Simulation summary

| Crystal | Space group | System | Functional | ΔE_sub [eV] |
|---|---|---|---|---|
| tetragonal USb₂ (uranium diantimonide) | P4/nmm | Si(Sb) (5-fold site), 1 of 16 replaced | DFT (PBEsol) | 1.1 |
| rhombohedral PtAu₂Sn₃ | R3̄c | Ga(Sn), 1 of 12 replaced | PET-OMAD-S (machine-learned potential) | 0.1 |